Simulation summary

Within PET-MAD-S 1.6+D3(BJ) (machine-learned potential), BiSbSTe2 [R3m, no. 160] is found to have a bulk modulus of 29 GPa.